First-principles data

compound & symmetry & system & functional & result \\
\hline
Hf3NbC2Si2 & P3m1 & - & PBEsol & enthalpy of formation -0.80 eV atom⁻¹ \\
Mn2CoGe & P4/mmm & +3% biaxial strain in the (001) plane & PBEsol+SOC & DOS within ~0.2 eV of EF 0.871 states/eV per atom; maximum site-projected spin moment 2.257 μB; largest magnitude of the atomic orbital moment μL 0.059 μB \\
intermetallic Ti8Fe6IrPt & I4/mmm & (110) in-plane biaxial strain of -1% & r²SCAN & DOS within ~0.4 eV of EF 0.728 states/eV per atom; strain energy 3.286 meV/atom; mean biaxial stress (tension positive) -3.853 GPa \\
barium strontium lithium phosphide BaSrLi2P2 & P-3m1 & - & PBEsol & atomic volume 23.0 Å^3/atom \\
NbGeO4 & Cmmm & (001) in-plane biaxial strain of +1% & r²SCAN & d_max from Nb to its first coordination shell 2.059 angstrom; strain component in the direction normal to (001) -0.744 % \\
SrLa2Te2F4 & I4/mmm & - & PBEsol & hole conductivity effective mass (directional harmonic mean) 0.413 m_e \\
rutile-type tantalum dioxide & - & - & r²SCAN & enthalpy of formation -2.83 eV atom⁻¹ \\
scandium iron carbide ScFeC2 & Amm2 & in the ErFeC2 lattice & PBEsol+SOC & calculated E_gap 0.00 eV \\